With PET-MAD-S 1.6 (machine-learned potential), we obtain for a (100) slab of CrB-type ZrSi (t<sub>film</sub> = 7.5 Å) a surface energy of 2.4 J/m2.

Calculations on a (010) slab of Si<sub>2</sub>GeN<sub>4</sub> (No. 11) (t<sub>film</sub> = 4.4 Å) with DFT-r2SCAN yield a surface energy of 2.9 J/m2.

Calculations on a (010) slab of Zr<sub>2</sub>Ti<sub>3</sub>Ge<sub>4</sub> (No. 14) (t<sub>film</sub> = 3.4 Å) with DFT-HSE06 (remark: doubtful: it includes the strain energy of another functional's geometry) yield a surface energy of 2.2 J/m2.

Calculations on the (110) surface of Co2Pt (I4/mmm) (5.6 Å film) with DFT-PBEsol yield a surface energy of 2.6 J/m2.

Calculations on a (010) slab of Bi<sub>2</sub>InS<sub>4</sub>Cl (No. 12) (t<sub>film</sub> = 9.7 Å) with SevenNet-l3i5 (machine-learned potential) yield a surface energy of 0.4 J/m2.

Calculations on a (110) slab of Ta<sub>4</sub>WC<sub>5</sub> (No. 139) (t<sub>film</sub> = 8.8 Å) with DFT-HSE06 (remark: doubtful: it includes the strain energy of another functional's geometry) yield a surface energy of 1.6 J/m2.

With DFT-HSE06, we obtain for a (100) slab of Ti<sub>3</sub>Sn (No. 139) (t<sub>film</sub> = 6.0 Å) (remark: doubtful: it includes the strain energy of another functional's geometry) a surface energy of 1.8 J/m2.

Calculations on a (100) slab of LaPtGa<sub>3</sub> (No. 107) (t<sub>film</sub> = 8.7 Å) with DFT-r2SCAN yield a surface energy of 1.2 J/m2.

With r2SCAN+SOC, we obtain for a (101) slab of Zr<sub>3</sub>Ti<sub>2</sub>Ag (No. 123) (t<sub>film</sub> = 11.9 Å) (remark: doubtful: it includes the strain energy of another functional's geometry) a surface energy of 1.8 J/m2.

Calculations on a (010) slab of La<sub>2</sub>CoPtGe<sub>4</sub> (No. 38) (t<sub>film</sub> = 8.6 Å) with DFT-PBEsol yield a surface energy of 1.3 J/m2.

With DFT (LDA), we obtain for a (11-20) slab of Mo<sub>2</sub>Ru<sub>3</sub>Ni (No. 187) (t<sub>film</sub> = 5.4 Å) (remark: doubtful: it includes the strain energy of another functional's geometry) a surface energy of 3.3 J/m2.

With DFT-r2SCAN, we obtain for a (10-10) slab of La<sub>6</sub>RhCo<sub>2</sub> (No. 162) (t<sub>film</sub> = 12.1 Å) a surface energy of 0.9 J/m2.

Calculations on the (100) surface of AgCu2Al2 (P4/mbm) (7.1 Å film) with EAM (force field) yield a surface energy of 1.2 J/m2.

With DFT (LDA), we obtain for the (110) surface of Ru2AuAl3 (P4/mmm) (4.3 Å film) (remark: doubtful: it includes the strain energy of another functional's geometry) a surface energy of 2.2 J/m2.

Calculations on a (001) slab of Pd<sub>8</sub>Ga<sub>2</sub>Ge (No. 71) (t<sub>film</sub> = 11.4 Å) with r2SCAN+SOC (remark: doubtful: it includes the strain energy of another functional's geometry) yield a surface energy of 1.5 J/m2.

With HSEsol, we obtain for a (010) slab of NbW<sub>3</sub>Mo<sub>6</sub> (No. 11) (t<sub>film</sub> = 8.9 Å) (remark: doubtful: it includes the strain energy of another functional's geometry) a surface energy of 3.6 J/m2.

With HISS, we obtain for a (110) slab of BeGeSb<sub>2</sub> (No. 122) (t<sub>film</sub> = 10.3 Å) (remark: doubtful: it includes the strain energy of another functional's geometry) a surface energy of 0.8 J/m2.

With AM05, we obtain for a (100) slab of AlTiTaO<sub>6</sub> (No. 102) (t<sub>film</sub> = 6.9 Å) (remark: doubtful: it includes the strain energy of another functional's geometry) a surface energy of 1.2 J/m2.

With PET-MAD-S 1.6 (machine-learned potential), we obtain for the (10-10) surface of Sr2RhGa6 (P-3m1) (5.2 Å film) a surface energy of 0.5 J/m2.

With Stillinger-Weber (force field), we obtain for a (010) slab of HgZn<sub>2</sub>SSe<sub>2</sub> (No. 44) (t<sub>film</sub> = 8.1 Å) a surface energy of 0.8 J/m2.

Calculations on a (10-10) slab of LaPt<sub>2</sub>PdSi<sub>2</sub> (No. 164) (t<sub>film</sub> = 10.9 Å) with PET-OMAD-S (machine-learned potential) yield a surface energy of 1.7 J/m2.

With DFT-HSE06, we obtain for a (10-10) slab of Ti<sub>7</sub>Ni<sub>3</sub> (No. 186) (t<sub>film</sub> = 13.5 Å) (remark: doubtful: it includes the strain energy of another functional's geometry) a surface energy of 2.0 J/m2.

Calculations on a (10-10) slab of MnCoGe (No. 189) (t<sub>film</sub> = 10.5 Å) with DFT-r2SCAN yield a surface energy of 1.6 J/m2.

Calculations on a (001) slab of ZrPdSb (No. 62) (t<sub>film</sub> = 7.9 Å) with HISS (remark: doubtful: it includes the strain energy of another functional's geometry) yield a surface energy of 1.7 J/m2.